DFT results

r2SCAN+rVV10 with HSE06 band edges run on Bi2 S1 Se2 (space group Pnma, #62), native S interstitial (S(i)) finished: trap level Et − Ev (+2/0) = 0.54 eV, trap depth Ec − Et (+2/0) = 1.00 eV, trap level Et − Ev (0/-2) = 1.36 eV, trap depth Ec − Et (0/-2) = 0.18 eV
r2SCAN with HSE06 band edges run on Ba3 O18 P4 V2 (space group P-1, #2), C-for-O substitution (C(O)), site 2i at 0.05 0.48 0.13 (remark: further charges may be stable) finished: trap level Et − Ev (+3/+2) = 0.95 eV, trap depth Ec − Et (+3/+2) = 2.27 eV, trap level Et − Ev (+2/+1) = 1.94 eV, trap depth Ec − Et (+2/+1) = 1.28 eV
hybrid DFT (HSE06) run on Ba1 O10 Sc2 Si3 (space group P21/m, #11), H interstitial (H(i)) finished: trap level Et − Ev (+1/-1) = 4.35 eV, trap depth Ec − Et (+1/-1) = 2.49 eV
r2SCAN with HSE06 band edges run on Li5 O4 Tl1 (space group P42/nmc, #137), O vacancy (VO), site 8g at 0.25 0.64 0.02 (remark: further charges may be stable) finished: trap level Et − Ev (+2/+1) = 1.26 eV, trap depth Ec − Et (+2/+1) = 2.05 eV, trap level Et − Ev (+1/0) = 1.65 eV, trap depth Ec − Et (+1/0) = 1.65 eV
r2SCAN with HSE06 band edges run on Mg3 O6 Te1 (space group R3, #146), native O interstitial (O(i)) finished: trap level Et − Ev (+2/+1) = 0.70 eV, trap depth Ec − Et (+2/+1) = 4.33 eV, trap level Et − Ev (+1/0) = 1.36 eV, trap depth Ec − Et (+1/0) = 3.67 eV, trap level Et − Ev (0/-1) = 4.20 eV, trap depth Ec − Et (0/-1) = 0.84 eV
r2SCAN with HSE06 band edges run on AgCu2PSe4 (space group I-42m), Ag vacancy finished: trap level Et − Ev (0/-1) = 0.04 eV, trap depth Ec − Et (0/-1) = 1.21 eV
hybrid DFT (HSE06) run on β-Si3N4, P–O defect pair (PSi–ON) finished: trap level Et − Ev (+2/0) = 1.80 eV, trap depth Ec − Et (+2/0) = 3.98 eV, trap level Et − Ev (0/-2) = 4.53 eV, trap depth Ec − Et (0/-2) = 1.25 eV
hybrid DFT (HSE06) run on sphalerite ZnSe, Zn-on-Se antisite (ZnSe) finished: trap level Et − Ev (+2/+1) = 1.42 eV, trap depth Ec − Et (+2/+1) = 0.99 eV, trap level Et − Ev (+1/0) = 1.71 eV, trap depth Ec − Et (+1/0) = 0.70 eV, trap level Et − Ev (0/-1) = 2.33 eV, trap depth Ec − Et (0/-1) = 0.09 eV
DFT (r2SCAN) run on beta-Ga2O3 (space group C2/m), Ca on Ga's site next to N on O's site finished: trap level Et − Ev (-1/-2) = 2.16 eV
hybrid DFT (HSE06) run on Ag2 Hg1 S4 Si1 (space group Pmn21, #31), S-on-Si antisite (SSi) finished: trap level Et − Ev (+2/+1) = 0.51 eV, trap depth Ec − Et (+2/+1) = 1.14 eV, trap level Et − Ev (+1/0) = 0.72 eV, trap depth Ec − Et (+1/0) = 0.94 eV
hybrid DFT (HSE06) run on Dy1 P1 S1 Se3 (space group P-1, #2), S vacancy (VS) (remark: further charges may be stable; 4f levels left out) finished: trap level Et − Ev (+1/0) = 0.69 eV, trap depth Ec − Et (+1/0) = 1.43 eV
r2SCAN with HSE06 band edges run on ZnSeO3 (space group Pnma), interstitial O (remark: further charges may be stable) finished: trap level Et − Ev (0/-2) = 2.77 eV, trap depth Ec − Et (0/-2) = 2.41 eV
hybrid DFT (HSE06) run on wurtzite GaN (space group P63mc, #186), vacancy–As defect pair (VN–AsN) finished: trap level Et − Ev (+3/+1) = 0.46 eV, trap depth Ec − Et (+3/+1) = 2.73 eV, trap level Et − Ev (+1/0) = 2.65 eV, trap depth Ec − Et (+1/0) = 0.54 eV, trap level Et − Ev (0/-1) = 2.78 eV, trap depth Ec − Et (0/-1) = 0.41 eV
r2SCAN with HSE06 band edges run on orthorhombic Y2W3O12 (space group Pbcn), interstitial H finished: trap level Et − Ev (+1/-1) = 4.34 eV, trap depth Ec − Et (+1/-1) = 1.81 eV
r2SCAN+rVV10 with HSE06 band edges run on Br1 I1 Pb1 (space group Pnma, #62), native I interstitial (I(i)) (remark: further charges may be stable) finished: trap level Et − Ev (+3/+2) = 0.09 eV, trap depth Ec − Et (+3/+2) = 3.17 eV, trap level Et − Ev (+2/+1) = 0.37 eV, trap depth Ec − Et (+2/+1) = 2.88 eV, trap level Et − Ev (+1/-1) = 1.96 eV, trap depth Ec − Et (+1/-1) = 1.29 eV
r2SCAN with HSE06 band edges run on Mg5Se4S (space group Immm), Br on Se's site, site 4j at 0.5 0 0.3 finished: trap level Et − Ev (+1/0) = 2.68 eV, trap depth Ec − Et (+1/0) = 0.01 eV